DFT results

Within r2SCAN, Ca2Au9Bi [R-3m] is found to have an ε$_2$^inter(0.5 eV) of 56, an ε$_2$^inter(0.75 eV) of 40, an ε$_2$^inter(1 eV) of 41, an ε$_2$^inter(1.25 eV) of 50, an ε$_2$^inter(1.5 eV) of 30 and an ε$_2$^inter(2 eV) of 18.
Cu4Au3 [Immm] was studied in r2SCAN, where its ε$_2$^inter(0.5 eV) equals 84, its ε$_2$^inter(0.75 eV) equals 33, its ε$_2$^inter(1 eV) equals 14, its ε$_2$^inter(1.25 eV) equals 6.1, its ε$_2$^inter(1.5 eV) equals 3.3 and its ε$_2$^inter(2 eV) equals 8.2.
Within r2SCAN, MnPd$_6$Cu [No. 225] is found to have an ε$_2$^inter(3 eV) of 11 and an ε$_2$^inter(5 eV) of 5.7.
Within r2SCAN, Ca$_5$PdAu$_2$ [No. 55] is found to have an ε$_2$^inter(3 eV) of 3.0 and an ε$_2$^inter(5 eV) of 4.1.
Within r2SCAN, SrPd$_5$Bi$_2$ [No. 71] is found to have an ε$_2$^inter(0.5 eV) of 65, an ε$_2$^inter(0.75 eV) of 40, an ε$_2$^inter(1 eV) of 30, an ε$_2$^inter(1.25 eV) of 25, an ε$_2$^inter(1.5 eV) of 22 and an ε$_2$^inter(2 eV) of 15.
Within r2SCAN, Sr$_2$LaPd$_4$Sn$_3$ [No. 115] is found to have an ε$_2$^inter(3 eV) of 7.9 and an ε$_2$^inter(5 eV) of 6.6.
Within r2SCAN, TiMnFe$_2$ [No. 123] is found to have an ε$_2$^inter(0.5 eV) of 42, an ε$_2$^inter(0.75 eV) of 32, an ε$_2$^inter(1 eV) of 34, an ε$_2$^inter(1.25 eV) of 29, an ε$_2$^inter(1.5 eV) of 27 and an ε$_2$^inter(2 eV) of 24.
Within r2SCAN, Pd$_7$Au$_5$ [No. 12] is found to have an ε$_2$^inter(0.5 eV) of 72, an ε$_2$^inter(0.75 eV) of 53, an ε$_2$^inter(1 eV) of 38, an ε$_2$^inter(1.25 eV) of 30, an ε$_2$^inter(1.5 eV) of 25 and an ε$_2$^inter(2 eV) of 18.
Within r2SCAN, SrCu$_4$Sn$_2$ [No. 140] is found to have an ε$_2$^inter(3 eV) of 16 and an ε$_2$^inter(5 eV) of 5.7.
HfZr$_2$Pd$_5$ [No. 55] was studied in r2SCAN, where its ε$_2$^inter(0.5 eV) equals 77, its ε$_2$^inter(0.75 eV) equals 54, its ε$_2$^inter(1 eV) equals 34, its ε$_2$^inter(1.25 eV) equals 26, its ε$_2$^inter(1.5 eV) equals 23 and its ε$_2$^inter(2 eV) equals 15.
MoPd$_4$Pt$_3$ [No. 59] was studied in r2SCAN, where its ε$_2$^inter(3 eV) equals 16 and its ε$_2$^inter(5 eV) equals 5.1.
Within r²SCAN+rVV10, AsP [No. 11] is found to have an ε$_2$^inter(0.5 eV) of 0.00, an ε$_2$^inter(0.75 eV) of 0.01, an ε$_2$^inter(1 eV) of 0.05, an ε$_2$^inter(1.25 eV) of 0.13, an ε$_2$^inter(1.5 eV) of 0.33 and an ε$_2$^inter(2 eV) of 2.7.
Within r2SCAN, UAuGa [No. 194] is found to have an ε$_2$^inter(3 eV) of 20 and an ε$_2$^inter(5 eV) of 8.9.
AgCu$_2$SiSe$_4$ [No. 121] was studied in r2SCAN, where its ε$_2$^inter(3 eV) equals 2.7 and its ε$_2$^inter(5 eV) equals 7.9.
Within r2SCAN, Cu4Sb [I4/m] is found to have an ε$_2$^inter(0.5 eV) of 42, an ε$_2$^inter(0.75 eV) of 35, an ε$_2$^inter(1 eV) of 32, an ε$_2$^inter(1.25 eV) of 29, an ε$_2$^inter(1.5 eV) of 22 and an ε$_2$^inter(2 eV) of 19.
Y$_3$Ir$_2$PtIn$_2$Sn [No. 38] was studied in r2SCAN, where its ε$_2$^inter(0.5 eV) equals 45, its ε$_2$^inter(0.75 eV) equals 28, its ε$_2$^inter(1 eV) equals 30, its ε$_2$^inter(1.25 eV) equals 22, its ε$_2$^inter(1.5 eV) equals 21 and its ε$_2$^inter(2 eV) equals 14.
Within r2SCAN, Sc$_4$Bi$_2$AsSe [No. 10] is found to have an ε$_2$^inter(0.5 eV) of 5.8, an ε$_2$^inter(0.75 eV) of 9.4, an ε$_2$^inter(1 eV) of 11, an ε$_2$^inter(1.25 eV) of 13, an ε$_2$^inter(1.5 eV) of 13 and an ε$_2$^inter(2 eV) of 12.
Within r²SCAN+rVV10, Te [No. 166] is found to have an ε$_2$^inter(3 eV) of 0.20 and an ε$_2$^inter(5 eV) of 0.10.
Within r2SCAN, Ti$_7$NiC$_5$ [No. 63] is found to have an ε$_2$^inter(3 eV) of 16 and an ε$_2$^inter(5 eV) of 10.
Within r2SCAN, CaYPt2 [Amm2] is found to have an ε$_2$^inter(3 eV) of 14 and an ε$_2$^inter(5 eV) of 6.5.
BaAg$_2$BiSb [No. 129] was studied in r²SCAN+rVV10, where its ε$_2$^inter(0.5 eV) equals 19, its ε$_2$^inter(0.75 eV) equals 21, its ε$_2$^inter(1 eV) equals 11, its ε$_2$^inter(1.25 eV) equals 7.0, its ε$_2$^inter(1.5 eV) equals 5.4 and its ε$_2$^inter(2 eV) equals 11.
ordered RhSb$_{0.75}$As$_{0.25}$ [No. 6] was studied in r2SCAN, where its ε$_2$^inter(0.5 eV) equals 42, its ε$_2$^inter(0.75 eV) equals 31, its ε$_2$^inter(1 eV) equals 20, its ε$_2$^inter(1.25 eV) equals 19, its ε$_2$^inter(1.5 eV) equals 19 and its ε$_2$^inter(2 eV) equals 21.
Within r2SCAN, Ni$_3$Cu$_3$Zn$_2$ [No. 47] is found to have an ε$_2$^inter(3 eV) of 11 and an ε$_2$^inter(5 eV) of 6.6.
Within r2SCAN, Co$_6$AlSi [No. 123] is found to have an ε$_2$^inter(3 eV) of 11 and an ε$_2$^inter(5 eV) of 7.0.
Nb5V2Mo5 [C2/m] was studied in r2SCAN, where its ε$_2$^inter(3 eV) equals 20 and its ε$_2$^inter(5 eV) equals 17.
ScPd$_5$B [No. 123] was studied in r2SCAN, where its ε$_2$^inter(3 eV) equals 19 and its ε$_2$^inter(5 eV) equals 10.
Within r2SCAN, MgAl5S8 [F-43m] is found to have an ε$_2$^inter(3 eV) of 0.88 and an ε$_2$^inter(5 eV) of 2.8.
Sc$_2$SbN [No. 129] was studied in r2SCAN, where its ε$_2$^inter(0.5 eV) equals 22, its ε$_2$^inter(0.75 eV) equals 12, its ε$_2$^inter(1 eV) equals 17, its ε$_2$^inter(1.25 eV) equals 13, its ε$_2$^inter(1.5 eV) equals 12 and its ε$_2$^inter(2 eV) equals 11.
Sc$_2$Mg$_2$Cu$_2$AuZn [No. 115] was studied in r2SCAN, where its ε$_2$^inter(0.5 eV) equals 102, its ε$_2$^inter(0.75 eV) equals 48, its ε$_2$^inter(1 eV) equals 27, its ε$_2$^inter(1.25 eV) equals 18, its ε$_2$^inter(1.5 eV) equals 11 and its ε$_2$^inter(2 eV) equals 7.0.
ZrIr$_5$ [No. 65] was studied in r2SCAN, where its ε$_2$^inter(0.5 eV) equals 102, its ε$_2$^inter(0.75 eV) equals 75, its ε$_2$^inter(1 eV) equals 58, its ε$_2$^inter(1.25 eV) equals 48, its ε$_2$^inter(1.5 eV) equals 40 and its ε$_2$^inter(2 eV) equals 35.
Zr4TiN5 [I4/m] was studied in r2SCAN, where its ε$_2$^inter(0.5 eV) equals 29, its ε$_2$^inter(0.75 eV) equals 11, its ε$_2$^inter(1 eV) equals 6.0, its ε$_2$^inter(1.25 eV) equals 3.4, its ε$_2$^inter(1.5 eV) equals 2.8 and its ε$_2$^inter(2 eV) equals 1.9.
Within r²SCAN+rVV10, La$_3$As$_2$Te [No. 71] is found to have an ε$_2$^inter(0.5 eV) of 0.72, an ε$_2$^inter(0.75 eV) of 0.35, an ε$_2$^inter(1 eV) of 0.21, an ε$_2$^inter(1.25 eV) of 0.15, an ε$_2$^inter(1.5 eV) of 0.12 and an ε$_2$^inter(2 eV) of 5.0.